Calculated properties

formula, symmetry, theory, result
silicon monosulfide, "Cmcm, #63", r2SCAN+rVV10, volume 22.2 Å³/atom
MoFe₆Sn₄, "I4/mmm, #139", r2SCAN, magnetic moment 0.00 μB/atom
PtTa2O7, C2/c, r2SCAN, volume 11.6 Å³/atom
TlAg₁₆Al₇B₈Se₃₂, "P4̄, #81", r2SCANh, calculated band gap 1.94 eV
TiSn₃O₅, "Pmc2₁, #26", r2SCAN, density 5.74 g/cm³; energy above competing phases 72 meV/atom; cohesive energy 5.16 eV/atom
BaFe₇Sc₁₅InS₃₂, "Cm, #8", HSE06, calculated band gap 1.71 eV
CuAl3O6, R3, r2SCAN, magnetic moment 0.00 μB/atom
BaCoN, "Pnma, #62", r2SCAN, largest atomic moment 1.46 μB; magnetisation 0.00 T; size of the spin polarisation at Fermi level 0.00 %
Ba₄IrO₇, "Pc, #7", r2SCAN, largest atomic moment 1.15 μB; magnetisation 0.00 T; lead of parallel spins over the best other order -11 meV per magnetic atom
GdAg₁₄Cd₆InSn₆Te₁₄Se₁₄, "C2, #5", r2SCAN+rVV10, bulk modulus 44 GPa
HfWC₂ (001), "I4₁/amd, #141", r2SCAN, work function 3.56 eV
LuInZr₂N₂ (101̄0), "P6₃/mmc, #194", r2SCAN, work function 3.41 eV
ReSiB, "I4mm, #107", r2SCAN, calculated band gap 0.00 eV
Mg₅Zn₁₁O(OH)₁₅F₁₅, "P1, #1", HSE06, calculated least direct gap 3.49 eV
TiPd₄Zn₃, "I4/mmm, #139", r2SCAN, density 9.74 g/cm³; energy above competing phases 7 meV/atom; cohesive energy 3.80 eV/atom; states at Fermi level 0.27 per eV per atom
MnPdTeO₆, "P3̄1c, #163", HSE06, largest atomic moment 4.32 μB; magnetisation 0.00 T; lead of parallel spins over the best other order -6 meV per magnetic atom